Computed values

With PBEsol, we obtain for Si diffusion along the Σ11 (332)[1-10] symmetric tilt grain boundary in bcc W (remark: the same calculation in r2SCAN missed its lab check) a segregation energy from the W lattice interior, most stable bulk site as reference (negative = stable segregation) of -1.09 eV.